Computed values

| compound | symmetry | method | result |
|---|---|---|---|
| ordered Mg$_{0.25}$Cd$_{0.25}$Zn$_{0.5}$Te$_{0.5}$S$_{0.5}$ | P2, monoclinic | DFT-PBEsol | directionally averaged hole effective mass (harmonic mean) 0.297 m0; G$_{Hill}$ 19.68 GPa; modulus of elasticity (Hill average) 52.49 GPa; largest normal-mode wavenumber at the simulation cell's Brillouin-zone center 318.9 cm-1; alloy formation enthalpy from the P$\bar{4}$2m parent compounds MgCdZn$_{2}$S$_{4}$ and MgCdZn$_{2}$Te$_{4}$ 48.54 meV per atom; Poisson's ratio ν$_{H}$ in the Hill approximation 0.334 |
| Sr6Al4As5P3 | P1 | MS-B86bl | directionally averaged hole effective mass (harmonic mean) 0.363 m0 |
| TaNb$_{2}$S$_{6}$H$_{3}$ | Cm, monoclinic | SCAN+rVV10 | directionally averaged hole effective mass (harmonic mean) 0.862 m0 |
| CsBe4P3 | P4/mmm | DFT (LDA) | directionally averaged hole effective mass (harmonic mean) 0.307 m0 |